With GGA-PBE, we obtain for HfTi2VSi4 (Pmm2) a formation energy of -0.44 eV per atom.
With GGA-PBEsol, we obtain for TaNO (C2/m) (+1.6% uniaxial strain along [001]) (remark: doubtful) a mean electron effective mass of 1.11 electron masses.
Calculations on ordered Ga0.5Al0.5Sb (Cm) (uniaxial [100] strain of +3.6%, laterally clamped) with GGA-PBEsol yield a mean electron effective mass of 0.03 electron masses.
Calculations on Li5TaO5 (C2/m) with LAK (remark: doubtful) yield a mean electron effective mass of 1.01 electron masses.
With PET-OMat-S (machine-learned potential), we obtain for MnPt2Ni9 (P4/mmm) a formation energy of -0.08 eV per atom.
With GGA-PBEsol, we obtain for La2O3 (P6/mmm) a lattice constant a of 6.299 Å, a lattice constant c of 3.251 Å, a density of 4.843 g/cm³, a mean distance to the nearest neighbour of 2.439 Å, a shortest distance from O to its first shell of neighbours of 2.439 Å and a longest distance from O to its first shell of neighbours of 2.439 Å. In experiments on La2O3 (P-3m1), the density is 6.51 g/cm³ (theoretical full density).
With DFT-LDA, we obtain for ordered Ga0.5Al1.5O3 (R3) a lowest optical phonon at the zone centre (negative if imaginary) of 222.9 cm⁻¹.
Calculations on Mn3Co3Al2N2 (Pmmm) with GGA-PBE yield a net magnetic moment of 0.14 μB per atom.